{"formula": "tetragonal rutile SnO2", "case": "K_i", "xc": "r²SCAN", "net atomic charge of K from Bader analysis, defect charge state +1 [e]": 0.69}
{"formula": "zinc indium gallium oxide (ZnInGaO4)", "sg": "#160", "case": "K_In", "xc": "r²SCAN", "net atomic charge of K from Bader analysis, defect charge state -2 [e]": 0.79}